F5Pd2 (P-1), S on the F site (site 2 of 3), 1 of 20 replaced by AM05 => electronic density of states near the Fermi level (within about 0.4 eV) 0.546 states/eV per atom
Al2Fe9In10 (C2) by DFT (PBEsol) => electronic density of states near the Fermi level (within about 0.4 eV) 0.659 states/eV per atom, spin polarisation near the Fermi level -47.60 %, maximum atom-resolved spin moment 2.486 Bohr magnetons, mixing energy relative to Fe3Al4 and Fe3In4 in the C2/m structure 18.57 meV per atom
CsK2ScP2O8 (P-3m1), neutral Cs-on-K antisite, 28-atom cell, from the pure elements by r2SCAN+rVV10 (remark: doubtful: it includes the strain energy of another functional's geometry) => formation energy 0.46 eV
As3CsMg4 (P4/mmm), S on the As site (8-fold site), 1 of 12 replaced by DFT (r2SCAN) => substitution energy E_sub 0.40 eV